Simulation summary

[r2SCAN] monoclinic Pd2Au6Al in C2/m: ε1 at 633 nm = -8.2, imaginary dielectric function ε2(633 nm) = 9.1
[r2SCAN] hexagonal Mg3AuAl3Ge2 in P-62m: ε1 at 633 nm = 19, imaginary dielectric function ε2(633 nm) = 37
[r2SCAN] Y3P2Se in I4/mmm: ε1 at 633 nm = 6.9, imaginary dielectric function ε2(633 nm) = 3.5
[r2SCAN+rVV10] cubic PrP in Fm-3m: ε1 at 633 nm = 6.7, imaginary dielectric function ε2(633 nm) = 8.8
[r2SCAN] tetragonal TaNb6Ru in I4/mmm: ε1 at 633 nm = -7.0, imaginary dielectric function ε2(633 nm) = 30
[r2SCAN] monoclinic Y2Hf2N3 in C2/m: ε1 at 633 nm = -1.7, imaginary dielectric function ε2(633 nm) = 9.8
[r2SCAN] tetragonal BaPdAuIn2 in P4/nmm: ε1 at 633 nm = -13, imaginary dielectric function ε2(633 nm) = 14
[r2SCAN] trigonal Ag2Zn4Al3 in P3m1: ε1 at 633 nm = -41, imaginary dielectric function ε2(633 nm) = 20
[r2SCAN] tetragonal La4Ni in I4/m: ε1 at 633 nm = -7.7, imaginary dielectric function ε2(633 nm) = 25
[r2SCAN] tetragonal Rh2NiGa in P4/mmm: ε1 at 633 nm = -0.55, imaginary dielectric function ε2(633 nm) = 30
[r2SCAN] orthorhombic VCr3 in Cmcm: ε1 at 633 nm = 24, imaginary dielectric function ε2(633 nm) = 33
[r2SCAN] tetragonal Y2PdGa2 in P4/mbm: ε1 at 633 nm = -2.4, imaginary dielectric function ε2(633 nm) = 19
[r2SCAN] orthorhombic SrNi2Zn2 in Fddd: ε1 at 633 nm = -5.5, imaginary dielectric function ε2(633 nm) = 15
[r2SCAN] TiCrMn2 in P4/mmm: ε1 at 633 nm = 2.3, imaginary dielectric function ε2(633 nm) = 14
[r2SCAN] orthorhombic Sc6Ru5Ga in Immm: ε1 at 633 nm = 0.16, imaginary dielectric function ε2(633 nm) = 14
[r2SCAN] hexagonal GeVS2 in P63/mmc: ε1 at 633 nm = 5.0, imaginary dielectric function ε2(633 nm) = 17
[r2SCAN] monoclinic Ag8SeS2 in C2/m: ε1 at 633 nm = 6.2, imaginary dielectric function ε2(633 nm) = 11
[r2SCAN] hexagonal La2RhGe3 in P6/mmm: ε1 at 633 nm = 4.7, imaginary dielectric function ε2(633 nm) = 19
[r2SCAN] rhombohedral AuTi3S6 in R-3: ε1 at 633 nm = 6.1, imaginary dielectric function ε2(633 nm) = 8.2
[r2SCAN] tetragonal Sc2CoSn2 in I41/amd: ε1 at 633 nm = 6.7, imaginary dielectric function ε2(633 nm) = 21
[r2SCAN] YNiSb in P63/mmc: ε1 at 633 nm = 0.12, imaginary dielectric function ε2(633 nm) = 14
[r2SCAN] trigonal LiPtBi2 in P-3m1: ε1 at 633 nm = -9.3, imaginary dielectric function ε2(633 nm) = 25
[r2SCAN] hexagonal Mg2Al in P-62m: ε1 at 633 nm = -36, imaginary dielectric function ε2(633 nm) = 26
[r2SCAN+rVV10] monoclinic Sn4AsTe2Se in P2/m: ε1 at 633 nm = -18, imaginary dielectric function ε2(633 nm) = 51
[r2SCAN] hexagonal Ba2Cu6P3 in P-62m: ε1 at 633 nm = 8.1, imaginary dielectric function ε2(633 nm) = 13
[r2SCAN+rVV10] orthorhombic GeTaS3 in Pnma: ε1 at 633 nm = 2.2, imaginary dielectric function ε2(633 nm) = 6.6
[r2SCAN+rVV10] rhombohedral Ge3As2Te6 in R3m: ε1 at 633 nm = -16, imaginary dielectric function ε2(633 nm) = 48
[r2SCAN] rhombohedral Sc2SnN in R-3m: ε1 at 633 nm = -3.0, imaginary dielectric function ε2(633 nm) = 15
[r2SCAN] cubic Sr3Ni4Zn4 in I-43m: ε1 at 633 nm = -6.0, imaginary dielectric function ε2(633 nm) = 11
[r2SCAN+rVV10] YScSb2 in P4/mmm: ε1 at 633 nm = 7.6, imaginary dielectric function ε2(633 nm) = 14
[r2SCAN] Zr6Co2Ir in Immm: ε1 at 633 nm = 2.5, imaginary dielectric function ε2(633 nm) = 28
[r2SCAN] tetragonal Mg7Au2In in I4/mmm: ε1 at 633 nm = -15, imaginary dielectric function ε2(633 nm) = 26